Simulation summary

| crystal | space group | functional | energy of formation [eV per atom] |
|---|---|---|---|
| InGa2BAs2P2 | Cm | MS1 | -0.2 |
| Ta2NbTi3C3 | P3m1 | r²SCAN | -0.7 |